With RPA@r²SCAN, we obtain for Cu8SnSi in P4/m an energy of mixing from Cu4Si and Cu4Sn in the I4/m structure of 2.542 meV/atom.